Calculated properties

At the r²SCAN+D3(BJ) level, Cl substituting for S (site 3 of 7) in TaW3S7Te [P1] (1 in 14) shows a density of states N(E) averaged over approximately EF ± 0.4 eV of 0.199 states/eV per atom. According to SCAN+rVV10, Li substituting for Mg (Li_Mg) in Mg2Cu3Ge [P63/mmc] (1 in 12) has a density of states N(E) averaged over approximately EF ± 0.4 eV of 0.206 states/eV per atom. According to HSE, Cd substituting for Al (Cd_Al) (site 2 of 2) in Sc9Al3N2 [P-3m1] (1 in 6) has a density of states N(E) averaged over approximately EF ± 0.4 eV of 0.628 states/eV per atom. At the HISS level, neutral Ni on the Au site (Ni_Au) in NiAu2Zn [P4/mmm] (32-atom cell) shows a density of states N(E) averaged over approximately EF ± 0.4 eV of 0.221 states/eV per atom. According to vdW-DF2, a neutral Ba vacancy (next to 5 Ag and 2 Cu) in Ba4Ag3Cu [Pmm2] (32-atom cell) has a density of states N(E) averaged over approximately EF ± 0.4 eV of 0.754 states/eV per atom. At the optPBE-vdW level, Cl substituting for S (Cl_S) (site 5 of 5) in Sn4S5SeTe2 [Pm] (1 in 10) shows a density of states N(E) averaged over approximately EF ± 0.4 eV of 0.282 states/eV per atom. At the r²SCAN+D3(BJ)+SOC level, a neutral Ir interstitial in Ti2Ir2Au [P4/mbm] (30-atom cell) shows a density of states N(E) averaged over approximately EF ± 0.4 eV of 0.528 states/eV per atom. According to GGA-PBEsol, As substituting for Sn (As_Sn) (site 2 of 2) in Cu5AuSn2 [Amm2] (12.5% As) has a density of states N(E) averaged over approximately EF ± 0.4 eV of 0.269 states/eV per atom. According to r²SCAN+SOC, Pt6Ga8Si [R-3] has a density of states N(E) averaged over approximately EF ± 0.4 eV of 0.210 states/eV per atom. At the r²SCAN+D3(BJ) level, Se substituting for Te (Se_Te) (5-fold site) in TaCoTe2 [P21/c] (1 in 16) shows a density of states N(E) averaged over approximately EF ± 0.4 eV of 0.632 states/eV per atom. According to r²SCAN+SOC, Ga substituting for B (Ga_B) in SrIr2B2 [Fddd] (1 in 12) has a density of states N(E) averaged over approximately EF ± 0.4 eV of 0.190 states/eV per atom. According to optB88-vdW, Sn substituting for Zr (Sn_Zr) (next to 2 C and 4 N) in HfZrCN [P4mm] (1 in 12) has a density of states N(E) averaged over approximately EF ± 0.4 eV of 0.237 states/eV per atom.